Computed values

Within PBE force theorem, Monte Carlo, Mn5Ni8Cu3Ga4 (I4mm) (transition: Curie) is found to have a T$_{C}$ from force-theorem J$_{ij}$ of 559 K.